When interstitial Co in zinc-blende ZnSe (F-43m) is calculated with r2SCAN, the closest cobalt–selenium distance, charge state +2 is 2.42 Å.